Calculated properties

Calculations on La4HF3Cl8 (Imm2, orthorhombic) with rVV10 yield a calculated direct band gap of 3.698 eV.
Calculations on C7H10O5 (P21, monoclinic) (under 2 GPa) with DFT-LDA yield a calculated direct band gap of 4.208 eV.
Calculations on LuF3 (P63/m) with HSEsol yield a calculated direct band gap of 10.61 eV.
With HSE, we obtain for Be2BO3H (R-3c, rhombohedral) (ε_biax = +3% in the (0001) plane) a calculated direct band gap of 7.578 eV, a hole conductivity effective mass (directional harmonic mean) of 1.479 m_0 and an average in-plane normal stress (+ tensile, − compressive) of 11.76 GPa.
With B1WC, we obtain for Be4FeSi (F-43m, cubic) a calculated direct band gap of 1.640 eV.
With QSGW, we obtain for BaLiBi (P63/mmc) (+1.8% shear strain between [0001] and [1-100]) a calculated direct band gap of 1.182 eV.
With HSE, we obtain for Cd2HgZnTe4 (Cm, monoclinic) a calculated direct band gap of 1.130 eV.
Calculations on dimercury difluoride (I4/mmm, tetragonal) with r2SCAN+D4 yield a calculated direct band gap of 2.723 eV.
Calculations on CsAlS2 (C2/c) (on the lattice of CsAlSe2) with RS-DDH yield a calculated direct band gap of 5.216 eV.
With HISS, we obtain for Hg3ZnSe3Te (Pm) a calculated direct band gap of 0.630 eV.
With GGA-PBEsol, we obtain for Be2HgZn2Se5 (R3m, rhombohedral) (uniaxial strain ε = +0.75% along [11-20]) a calculated direct band gap of 0.604 eV.
Calculations on ScYSe3 (P21/m, monoclinic) (constrained to the ScBiSe3 lattice) with HSE12 yield a calculated direct band gap of 2.178 eV.
Calculations on arsenic(V) chloride (P21/c, monoclinic) with LC-ωPBE yield a calculated direct band gap of 8.106 eV.
Calculations on Sr2ZrTiN4 (P4mm, tetragonal) with M05-2X yield a calculated direct band gap of 5.008 eV.
With PBEsol+D3, we obtain for Zn4Cd6SeSTe8 (P1, triclinic) a calculated direct band gap of 0.750 eV.
Calculations on Sr3ZrTi2O9 (P-3m1, trigonal) with PBEsol+U yield a calculated direct band gap of 2.650 eV.